DFT results

When a (010) slab of Al<sub>8</sub>CuRu<sub>3</sub> (Immm) (8.3 Å film) is calculated with HSE06, the density of states within about 0.2 eV of the Fermi level is 0.138 states/eV per atom.
When BiSn<sub>2</sub>Zn<sub>2</sub>AsSb<sub>2</sub> (P1) is calculated with r²SCAN, the energy of mixing from ZnSnAsSb and ZnSnBiSb in the Cc structure is 8.621 meV/atom.
We ran vdW-DF on ScMnPb (P-62m) and found that its density of states within about 0.4 eV of the Fermi level is 0.921 states/eV per atom, its spin polarisation near the Fermi level is -39.91 % and its largest spin moment on one atom is 2.839 μB.
When a neutral Mg vacancy (15-fold site) in CaMg6Cu6 (P6/mmm) (39-atom cell) is calculated with LDA, the density of states within about 0.4 eV of the Fermi level is 0.436 states/eV per atom.
We ran vdW-DF on the Va<sub>Te</sub><sup>0</sup> defect (site 1 of 4) in Sc<sub>5</sub>RbTe<sub>8</sub> (C2/m) (28-atom cell) (remark: doubtful: the moment doesn't fit the electron count, so bands are partly filled on this k-mesh) and found that its net spin moment of the cell is 1.315 μB and its largest spin moment on one atom is 0.364 μB.
When Cu<sub>2</sub>MoHf<sub>5</sub> (Fmmm) is calculated with r²SCAN, the density of states within about 0.4 eV of the Fermi level is 0.933 states/eV per atom.
When a (100) slab of CdAg<sub>2</sub>SiTe<sub>4</sub> (I-42m) (9.4 Å film) is calculated with HSE06, the mean distance to the nearest neighbour is 2.594 Å, the distance between the film's outermost nuclei is 9.707 Å and the shortest distance between two atoms is 2.466 Å.
When a neutral Sb vacancy (site 4 of 4) in InGa3Sb4 (P3m1) (32-atom cell, from the pure elements) is calculated with PET-OMat-S (machine-learned potential), the defect formation energy is 1.66 eV.